formula	theory	result
oxygen on Ir(111), after 30 L of O2 at 400 K	kinetic Monte Carlo on PET-MAD (a learned potential)	O_ads coverage 0.67 ML
B-doped Co Σ5(310) GB (interstitial site 1)	PET-OMATPES (a learned potential)	per-defect segregation energy -2.41 eV; GB energy -0.532 J/m2; grain boundary excess volume 0.314 Å
oxygen chemisorbed on a one-atom-thick iridium overlayer on osmium on the (0001) face of ruthenium at +2.5 percent strain	PET-MAD (a learned potential)	adsorption energy E_ads of O at 1/4 monolayer -2.62 eV; differential adsorption energy of oxygen on going from 1/4 to 1/2 monolayer -2.11 eV; O adsorption energy (θ = 1/2 → 1 ML) -0.84 eV; ν(O–surface) at 1/4 ML coverage 453 cm^-1
B_Si defect coordinated to 1 Ge and 3 Si at site 1 in plane 5 of Si0.5Ge0.5/a-Ti0.33(Si,Ge)0.67 junction sample 4	r²SCAN	dopant-induced volume change -11.4 Å³; remaining energy difference once the dopant is removed 0.0011 eV; size of the volume change retained after the dopant is taken out 0.18 Å³